DFT results

Within PBEsol, Mg2ZnO3 (Cmcm) is found to have a mass density of 4.023 g/cm^3, an average nearest-neighbor distance of 2.002 angstrom, a unit-cell parameter a of 10.44 angstrom, a length of lattice vector b of 6.024 angstrom, a c of 4.253 angstrom and a ⟨d⟩ from the Mg site to its 5 NNs of 2.054 angstrom.
Within r2SCAN, Cd4HgSSeTe3 (Cm) is found to have a mass density of 5.984 g/cm^3, an average nearest-neighbor distance of 2.689 angstrom, a unit-cell parameter a of 23.34 angstrom, a length of lattice vector b of 4.484 angstrom, a c of 6.300 angstrom and a conventional unit-cell parameter β of 105.6 degrees.
ZrFe3Co2 (Imm2) was studied in r2SCAN, where its mass density equals 7.875 g/cm^3, its average nearest-neighbor distance equals 2.507 angstrom, its unit-cell parameter a equals 4.868 angstrom, its length of lattice vector b equals 4.891 angstrom, its c equals 6.672 angstrom and its average bond length from Co to its 6 closest atoms equals 2.411 angstrom.
Within PBEsol, AlSbF6 (C2/m) is found to have a mass density of 3.640 g/cm^3, an average nearest-neighbor distance of 1.866 angstrom, a unit-cell parameter a of 9.453 angstrom, a length of lattice vector b of 5.661 angstrom, a c of 5.475 angstrom and a conventional unit-cell parameter β of 125.1 degrees.